Computed values

RPBE//r2SCAN+rVV10 run on α-AlF3(01-12) with one added AlF3 unit, reaction Al* + 3 F* + 2 Ga(NMe2)3(g) → AlF(NMe2)2(g) + 2 GaF(NMe2)2(g) at the added Al atom (originally bonded to 5 F), 1.92 nm² cell (remark: r2SCAN+rVV10 missed its lab check on which materials etch) finished: overall reaction energy per atom removed = 2.10 eV